| Compound | Case | Method | Remark | Result |
|---|---|---|---|---|
| clean GaSb(110) | reaction As(CH3)3(g) → As(CH3)2* + CH3* (dissociative adsorption; As(CH3)2 goes to the Sb atom and CH3 to the Ga atom) at two bonded surface atoms (bare Ga and bare Sb), 1.58 nm² cell | HSE06-D3(BJ)//r2SCAN+rVV10 | r2SCAN+rVV10 missed its lab check on barriers; a lower path may exist; one fragment hasn't reached its own site | activation barrier relative to the adsorbed state 2.56 eV; transition-state energy relative to the separated reactants 1.18 eV |
| α-cristobalite SiO$_2$(101) surface with 4.9 single silanol groups per nm² | band of the rock of CH3 bonded to N (mixed with the antisymmetric deformation of CH3 bonded to N; the highest in wavenumber of 3 such; 3 modes per cell) at the reacting site after the step La-O-H* + Hf(NMe2)4 → La-O-Hf(NMe2)3* + HNMe2 (earlier: LaCp3 binds at O-H and loses Cp as CpH, then H2O replaces the grafted group's Cp with OH, releasing CpH (twice)), supercell cross-section 1.6 nm² | r2SCAN+rVV10 | not checked against measurements; other bonds also changed, which the equation doesn't show; the product may have lower forms | out-of-plane IR intensity per cell 6.6 km/mol |
| insertion reaction W(CH$_3$)$_6$ + SiF$_2$ → W(SiF$_2$CH$_3$)(CH$_3$)$_5$ in the gas phase | - | r2SCAN-D4//ωB97X-D3(BJ) (ωB97X-V for some structures) | the same calculation in ωB97M-V missed its lab check on activation energies | Δ‡H at 298 K (singlet PES, referenced to separated reactants) -5.2 kJ/mol |
| sapphire (aluminum(III) oxide) | vacancy-yttrium pair (V$_{Al}$–Y$_{Al}$), minimum-energy configuration at every charge state | HSE06 hybrid DFT | not checked against measurements | formation enthalpy change ΔH$_f$ of the defect (q = -3, E$_F$ = E$_{VBM}$) at -1.5% hydrostatic volumetric strain 481 meV; formation enthalpy change ΔH$_f$ of the defect (q = -3, E$_F$ = E$_{VBM}$) at +1.5% hydrostatic volumetric strain -490 meV; ΔE$_{form}$ (-2% biaxial strain, (001) plane, q = -3, E$_F$ at VBM) 566 meV; ΔE$_{form}$ (+2% biaxial strain, (001) plane, q = -3, E$_F$ at VBM) -1339 meV; ΔE$_{form}$ (-1% strain, uniaxial stress ∥ [100], q = -3, E$_F$ at VBM, most stable orientation) 39 meV; ΔE$_{form}$ (+1% strain, uniaxial stress ∥ [100], q = -3, E$_F$ at VBM, most stable orientation) -274 meV |